Simulation summary

## zinc-blende GaAs, Be atom occupying a Ga lattice site, N_defect = 1e20 cm^-3, charge state -1, free-carrier scattering omitted
r2SCAN + T-matrix and Boltzmann transport results
remark: this method missed its lab check on dopants that give free carriers; the defect's scattering is probably a little low
mean phonon-defect scattering rate τ⁻¹ at a frequency of 0.5 THz: 0.0097 ns⁻¹
mean phonon-defect scattering rate τ⁻¹ at a frequency of 1 THz: 0.18 ns⁻¹
mean phonon-defect scattering rate τ⁻¹ at a frequency of 1.5 THz: 1.2 ns⁻¹
mean phonon-defect scattering rate τ⁻¹ at a frequency of 2 THz: 7.7 ns⁻¹
mean phonon-defect scattering rate τ⁻¹ at a frequency of 3 THz: 57 ns⁻¹
mean phonon-defect scattering rate τ⁻¹ at a frequency of 4 THz: 35 ns⁻¹

## zinc-blende GaP, interstitial H atom, charge 0, spin 1/2, about C3v symmetry, nucleus: Ga with 4 P at 2.36 Å, 3.87 Å from the atom with the most spin, mean of 3 alike
r2SCAN on HSE06 geometries results
remark: this charge is never the stable one
atomic spin population (Voronoi partitioning): 0.014 electrons

## gas-phase dissociative electron attachment e⁻ + HfCl(NMe2)3 → Hf(NMe2)3 + Cl⁻
ωB97M-V//ωB97X-D3(BJ) results
remark: not checked against measurements
thermodynamic energy threshold E_thr at 0 K: 2.15 eV

## 2H-AlN, interstitial S atom, in the lowest-energy configuration along its migration path
HSE06 results
remark: depends on the cell's size; a rival form or path lies close; not checked against measurements
charge-state -2 relaxation volume, Fermi level pinned to the valence band edge: 21.3 Å^3
relaxation volume of the defect with charge -2, electron chemical potential at the CBM: 7.3 Å^3

## LuAlB4 (space group Pbam), r2SCAN structure, axes c < a < b
HSE06 + Boltzmann transport with a constant relaxation time results
remark: the same calculation in r2SCAN missed its lab check on Hall coefficients for a constant mean free path; the mean Hall coefficient's sign depends on the scattering that is assumed; so anisotropic that a polycrystal's value can lie far from the mean
ordinary Hall coefficient for B ∥ a and ωcτ ≪ 1 at 295 K (RH < 0 for electrons): 4.53 ×10⁻¹⁰ m³/C
ordinary low-field Hall coefficient RH for B ∥ b at 295 K (negative for electrons): -1.58 ×10⁻¹⁰ m³/C
low-field ordinary Hall coefficient RH at 295 K for B ∥ c: -8.55 ×10⁻¹⁰ m³/C
direction-averaged initial slope dρ_H/dB of the ordinary Hall resistivity at 295 K (negative if electron-like): -1.87 ×10⁻¹⁰ m³/C

## monoclinic (P21/c) HfO2 with Sc on 3.12% of the cation sites and Ta on 3.12% of the cation sites, stress-free, one quasi-random Hf30ScTaO64 cell
LDA results
remark: not checked against measurements
shortest lattice parameter of the pseudocubic cell: 5.043 Å
second-longest pseudocubic lattice parameter: 5.136 Å
longest edge of the pseudocubic cell: 5.209 Å

## La-doped tetragonal (P42/nmc) HfO₂ with La on 6.25% of cation sites and compensating vacancies on 1.56% of O sites, lattice-matched to the polar phase's (111) plane under +1% biaxial strain, own minimum-energy orientation, cation disorder from a single Hf₃₀La₂O₆₃ SQS
PBEsol results
remark: not checked against measurements; the tetragonal cell is distorted, and is tetragonal only on average
mean electronic dielectric constant: 5.10

## ferroelectric NbLiO₃, Zn atom occupying a Nb lattice site
HSE06 results
remark: this charge state isn't settled
r_min(Zn–O), charge state q = -5: 1.99 Å
Zn off-site displacement, q = -5: 0.02 Å

## the reaction CH3O* → CH3* + O* on Ru(10-11)
rev-vdW-DF2 results
remark: not checked against measurements
reaction energy relative to isolated adsorbed species, without coadsorbate interactions: -0.98 eV

## dissociative electron attachment to gas-phase ZnFCl yielding ZnCl⁻ + F
CCSD(T)//ωB97X-D3(BJ) results
remark: not checked against measurements
thermodynamic energy threshold E_thr at 0 K: 3.14 eV

## clean Si(100)-p(2×2) (buckled dimers) + 1.7 HF/nm², recoil ejection of F from the surface, topmost F, bonded to 1 surface Si atom, initial velocity along the outward normal, 1.18 nm² supercell, T = 0 K
HSE06 on r2SCAN geometries results
remark: the same calculation in r2SCAN missed its lab check on differences between elements' cohesive energies
energy to remove a neutral F atom to infinity without relaxation: 5.70 eV

## Ru₆Nb₇B₈ (space group P6/m, #175), DFT-r2SCAN optimised crystal structure
r2SCAN results
ρλ along the a axis at constant λ: 40.6 ×10⁻¹⁶ Ω m²
(ρ₀λ)_c, constant mean free path: 12.4 ×10⁻¹⁶ Ω m²
resistivity scaling figure of merit ρλ (constant-λ approximation, from orientation-averaged σ): 23.1 ×10⁻¹⁶ Ω m²

## gas-phase dissociation Mg(iPr)Cl⁺ → Mg(iPr) + Cl⁺
ωB97M-V//ωB97X-D3(BJ) results
remark: not checked against measurements
fragmentation energy at 0 K: 9.83 eV

## the gas-phase dissociative electron attachment e⁻ + BHCl2 → BHCl⁻ + Cl
B2GP-PLYP-D3(BJ)//ωB97X-D3(BJ) results
remark: not checked against measurements
thermodynamic energy threshold E_thr at 0 K: 4.61 eV

## hexagonal BN, interstitial Co atom
r2SCAN+rVV10 with HSE06 band edges results
remark: a lower state may be missing
zero-phonon line energy E_ZPL for capture of a hole by the defect with charge 0: 3.98 eV
relaxation energy for hole capture in charge state 0: 0.91 eV
average vibrational quantum for hole capture by a center of charge 0: 81 meV
lower bound on the electron–phonon coupling strength (Huang–Rhys S) for hole capture at defect charge 0: 11.2
classical barrier height Eb for nonradiative h⁺ capture at q = 0: 2.61 eV
FWHM at 300 K of the luminescence from hole capture by a centre of charge 0: 0.66 eV

## gas-phase EI fragmentation pathway B(SiH₃)Cl₂ + e⁻ → B(SiH₃)Cl + Cl⁺ + 2e⁻
CCSD(T)//ωB97X-D3(BJ) results
remark: not checked against measurements
thermodynamic energy threshold E_thr at 0 K: 17.93 eV